Computed values

| Compound | System | Method | Remark | Result |
|---|---|---|---|---|
| amorphous In-Ga-Zn-O (In:Ga:Zn = 3:2:1) | O atom (bonded to 2 In and 1 Ga at 1.88 to 2.20 Å), pristine, quenched model 5 | r²SCAN | such values missed their lab check; a learned potential made the glass | ¹⁷O quadrupolar coupling constant C_Q 4.65 MHz; quadrupolar asymmetry parameter η<sub>Q</sub> 0.67 |
| amorphous In-Ga-Zn oxide (In:Ga:Zn = 1:2:1) | O atom (bonded to 1 In and 2 Ga at 1.85 to 2.20 Å), defect-free, quenched sample 8 | HSE06 on r2SCAN geometries | such values missed their lab check; a learned potential made the glass | ¹⁷O quadrupolar coupling constant C_Q 6.20 MHz |